DFT results

Crystal, Space group, Theory, Remark, Result, experiment
cubic CdS(111)A/ZnGeO₃(0001) interface, -, r²SCAN+rVV10, -, work of interfacial separation 0.874 J/m^2; shortest nearest-neighbour distance across the interface 2.36 angstrom; interface dipole potential -0.136 eV, -
PdCoO₂(011̄2)/Ti₃InN(100) interface, -, r²SCAN+rVV10, -, work of interfacial separation 3.49 J/m^2; shortest nearest-neighbour distance across the interface 2.06 angstrom; V_CPD 1.44 eV, -
Ga(100)/CaI₂(0001) interface, -, r²SCAN+rVV10, -, shortest nearest-neighbour distance across the interface 4.07 angstrom; interface dipole potential 0.196 eV, -
ZnMg₂SeS₂(010) surface, Cmc2₁, r2SCAN meta-GGA, -, surface energy σ 0.5 J/m^2, -
γ-Mg₂GeO₄, -, r2SCAN meta-GGA, -, bulk modulus B0 177 GPa, "bulk modulus 179 GPa (spinel, single crystal, 298 K, adiabatic)"
Au(111)/rhombohedral LaAlO₃(112̄0) interface, -, r²SCAN+rVV10, this method failed a lab check: work of separation, work of interfacial separation 0.815 J/m^2, -
Fm-3m Pt(111) on Pnma BiF3(100), -, r²SCAN+rVV10, -, shortest nearest-neighbour distance across the interface 2.25 angstrom; interface dipole potential 0.661 eV, -
In0.5Al0.1875Ga0.3125As/In0.75Ga0.25P on InP(001), -, HSE06 with spin–orbit coupling, -, ΔEc (second layer relative to the first layer) 0.154 eV; ΔEv (first layer relative to the second layer) 0.253 eV; theoretical band gap of the first layer 0.931 eV; theoretical band gap of the second layer 1.34 eV, -